At the DFT-LDA level, monoclinic SrMgBi4O8 [Cm, monoclinic] (remark: doubtful) shows a hole eff. mass (directional harmonic avg.) of 1.629 m0. According to optB88-vdW, monoclinic C7H4BrNS [P21, monoclinic] (under 3 GPa) has a hole eff. mass (directional harmonic avg.) of 2.408 m0. According to DFT-LDA, trigonal Al2H2FBr3 [P3m1, trigonal] has a hole eff. mass (directional harmonic avg.) of 1.429 m0. At the rVV10 level, triclinic C11H17NS3 [P1, triclinic] (remark: doubtful) shows a hole eff. mass (directional harmonic avg.) of 4.642 m0. At the optB88-vdW level, orthorhombic BaSrPb4O6 [Amm2, orthorhombic] shows a hole eff. mass (directional harmonic avg.) of 0.510 m0. According to rVV10, triclinic C16H16N2S4 [P-1, triclinic] (remark: doubtful) has a hole eff. mass (directional harmonic avg.) of 6.726 m0. At the DFT (r2SCAN) level, trigonal TiGeSi2O8 [P3, trigonal] (remark: doubtful) shows a hole eff. mass (directional harmonic avg.) of 2.122 m0. According to hybrid DFT (HSE06), CaSnO3 [R-3] (+2.25% shear strain between [0001] and [1-100]) (remark: doubtful) has a hole eff. mass (directional harmonic avg.) of 2.095 m0. At the DFT (PBEsol) level, rhombohedral Be3CdHg3S7 [R3m, rhombohedral] (+1% [0001] uniaxial strain, lateral dimensions fixed) (remark: doubtful: the gap is so narrow that the bands may be inverted) shows a hole eff. mass (directional harmonic avg.) of 0.180 m0. According to BLYP, monoclinic Na2LaYS4 [P2/m, monoclinic] has a hole eff. mass (directional harmonic avg.) of 0.720 m0. According to LAK, orthorhombic Ta3V3N10 [Amm2, orthorhombic] has a hole eff. mass (directional harmonic avg.) of 0.497 m0. At the rev-vdW-DF2 level, triclinic C24H20ClNO2S2 [P-1, triclinic] shows a hole eff. mass (directional harmonic avg.) of 7.682 m0. According to HLE17, Hf3S5Se [Cm] (+1.5% shear strain between [010] and [100]) has a hole eff. mass (directional harmonic avg.) of 0.409 m0. At the HLE17 level, tetragonal CsRb3Pd2H8 [P-4, tetragonal] (under 4 GPa) (remark: doubtful) shows a hole eff. mass (directional harmonic avg.) of 8.839 m0. At the r2SCAN+rVV10 level, orthorhombic PZT 50/50 [Pmm2, orthorhombic] (+0.75% (001) biaxial strain) (remark: doubtful) shows a hole eff. mass (directional harmonic avg.) of 0.549 m0. According to DFT (r2SCAN), an ultrathin sheet of GST124 (uniaxial strain εxx = +2%, x ∥ shortest lattice vector) has a hole eff. mass (directional harmonic avg.) of 0.225 m0. According to TASK, cubic krypton [Fm-3m, cubic] (remark: doubtful) has a hole eff. mass (directional harmonic avg.) of 3.633 m0. At the DFT (r2SCAN) level, orthorhombic Y2ScGaN4 [Cmmm, orthorhombic] shows a hole eff. mass (directional harmonic avg.) of 0.365 m0, a polycrystalline shear modulus in the Voigt-Reuss-Hill approximation of 100.5 GPa, a Young's modulus (Voigt–Reuss–Hill average) of 252.5 GPa, a Poisson's ratio (Hill) of 0.256 and a longitudinal acoustic velocity (polycrystalline average) of 7.403 km s⁻¹. According to MGGAC, pyrite-type GeN2 [Pa-3, cubic] (remark: doubtful) has a hole eff. mass (directional harmonic avg.) of 0.507 m0. According to TASK, orthorhombic MgCdGe2O4 [Pmm2, orthorhombic] has a hole eff. mass (directional harmonic avg.) of 0.988 m0 and a median photon energy of the optical transitions of 4.962 eV. According to DFT (PBEsol), Li2InScSSe3 [P1] has a hole eff. mass (directional harmonic avg.) of 1.084 m0. At the rVV10 level, rhombohedral CS14 [R-3m, rhombohedral] (under 1 GPa) shows a hole eff. mass (directional harmonic avg.) of 3.035 m0. According to rVV10, tetragonal C6H8FNTe2 [P41, tetragonal] has a hole eff. mass (directional harmonic avg.) of 1.828 m0. At the hybrid DFT (HSE06) level, cubic CdSc2O4 [Fd-3m, cubic] (under 4 GPa) (remark: doubtful) shows a hole eff. mass (directional harmonic avg.) of 0.931 m0. At the DFT (PBEsol) level, rhombohedral Cd2HfTiO6 [R3, rhombohedral] (+3% [0001] uniaxial strain) (remark: doubtful) shows a hole eff. mass (directional harmonic avg.) of 1.681 m0. According to rev-vdW-DF2, tetragonal carbon diselenide [P42/mnm, tetragonal] (remark: doubtful: it relaxed to a cell whose proportions differ from the given one's by over 8%) has a hole eff. mass (directional harmonic avg.) of 1.552 m0. At the r2SCAN+D3(BJ) level, Al3B3N5P [Cm] (remark: doubtful) shows a hole eff. mass (directional harmonic avg.) of 0.526 m0. According to r2SCAN+D3(BJ), monoclinic Hf4SnS10 [C2/m, monoclinic] has a hole eff. mass (directional harmonic avg.) of 0.836 m0. According to DFT (PBEsol), ZnGaF5 [Immm] (-3% uniaxial strain along [100]) has a hole eff. mass (directional harmonic avg.) of 1.930 m0 and a stress along the uniaxial loading direction (positive for tension) of -8.466 GPa. At the DFT (PBEsol) level, cubic Cs2NaFeBr6 [Fm-3m, cubic] (remark: not the ground state; doubtful) shows a hole eff. mass (directional harmonic avg.) of 1.341 m0, an elastic stiffness c11 of 36.35 GPa and an elastic stiffness c12 of 11.04 GPa. According to r2SCAN+rVV10, orthorhombic carbon disulphide [Cmce, orthorhombic] (under 4 GPa) (remark: doubtful) has a hole eff. mass (directional harmonic avg.) of 0.627 m0. At the DFT (PBEsol) level, trigonal MgZn3SeTe3 [P3m1, trigonal] (cell parameters taken from MgCd3SeTe3) shows a hole eff. mass (directional harmonic avg.) of 0.167 m0, a polycrystalline shear modulus in the Voigt-Reuss-Hill approximation of 15.79 GPa, a Young's modulus (Voigt–Reuss–Hill average) of 38.10 GPa, an elastic stiffness c11 of 41.08 GPa and an elastic stiffness c12 of 13.11 GPa.